First-principles data

| Crystal | Space group | System | Method | κ_lat [W m⁻¹ K⁻¹] | kL (no isotope scattering) [W m⁻¹ K⁻¹] | Phonon thermal conductivity for a grain size of 100 nm [W m⁻¹ K⁻¹] | Phonon thermal diffusivity [mm²/s] | CV per unit volume [MJ/(m³ K)] | Mode-heat-capacity-weighted average anharmonic linewidth as a percentage of frequency |
|---|---|---|---|---|---|---|---|---|---|
| B2Ca2O7Si | P-421m | at T = 600 K | r²SCAN | 5.1 | 5.2 | 4.2 | 1.5 | 3.50 | 3.7 |